First-principles data

c-BN, point defect Mn$_{B}$, charge: +1 e, spin state: S = 1/2, approximate point group: -42m (D$_{2d}$) by r2SCAN on HSE06 geometries => total net spin on boron atoms 0.08 electrons, total net spin on manganese atoms 0.98 electrons, total net spin on nitrogen atoms -0.05 electrons